Compound & Symmetry & Theory & Remark & Result \\
\hline
CaMg & Pm-3m & DFT (r2SCAN) & - & CIELAB lightness L* 81; a* value 0.00; CIE 1976 b* coordinate 0.00; C* (CIELAB color) 0.00 \\
Np$_{3}$InRb$_{4}$S$_{8}$ & R-3m, #166 & r2SCAN+rVV10 & - & calculated band gap with SOC 0.00 eV \\
Mn12O7F17 & P1 & r2SCAN+U & - & minimum Mn–O interatomic distance 1.84 Å; minimum Mn–F interatomic distance 1.95 Å \\
ZnCu$_{2}$Ca$_{2}$ & Immm, #71 & DFT (r2SCAN) & - & average QTAIM atomic volume of Ca 15.3 Å³; average QTAIM atomic volume of Cu 23.8 Å³; average QTAIM atomic volume of Zn 25.1 Å³ \\
In$_{2}$(C$_{2}$O$_{4}$)$_{3}$·6H$_{2}$O & P2$_{1}$/c, #14 & r2SCAN+rVV10 shifted to the HSE06 gap & - & E$_{onset}$ (direct absorption, α = 1/μm) 5.56 eV; calculated energy difference ΔE (absorption onset minus band gap) 0.08 eV; E$_{onset}$ (direct absorption, α = 10/μm) 6.65 eV; coefficient of direct absorption for 589 nm light 0.00 per μm; ideal PCE at 0.5 μm absorber thickness (direct transitions only) 0.0 % \\
NiRhO2 & Pmmm & r2SCAN+U & - & CIELAB lightness L* 71; a* value 0.00; CIE 1976 b* coordinate -1; C* (CIELAB color) 2 \\
SnTl$_{2}$Rb$_{2}$Br$_{6}$ & C2/m, #12 & r2SCAN+rVV10 & - & minimum Sn–Br interatomic distance 2.99 Å; minimum Tl–Br interatomic distance 3.26 Å; minimum Rb–Br interatomic distance 3.37 Å \\
CrMoAs$_{3}$ & C2/m, #12 & DFT (r2SCAN) & - & ρλ product along the least favorable axis 53.9 ×10⁻¹⁶ Ω m² \\
GaSiSe$_{3}$ & C2/m, #12 & r2SCAN+rVV10 & - & m$_{e}$* along b 0.67 mₑ; effective electron mass at 8° to the ab-plane normal 0.72 mₑ; m$_{e}$* at 8° from a 2.4 mₑ \\
TlCdSm & P6$_{3}$/mmc, #194 & DFT (r2SCAN) & metallic, and in good metals electrons carry most of the heat & B/G 1.68; longitudinal elastic wave velocity (v$_{l}$) 3.34 km s⁻¹; shear sound velocity 1.93 km s⁻¹; mean acoustic wave velocity 2.14 km s⁻¹; Debye temperature T$_{D}$ 215 K; κ$_{ph}$,min 0.46 W/m-K \\
ZnFr$_{2}$F$_{4}$ & I4/mmm, #139 & DFT (r2SCAN) & - & E_above_hull 0.0 meV per atom; ρ 6.98 g/cm³; formation energy per atom including spin-orbit coupling -2.778 eV per atom \\
PtTmSi & Pnma, #62 & DFT (r2SCAN) & - & mean ε2 over 800–2500 nm (interband only, no Drude term) 21 \\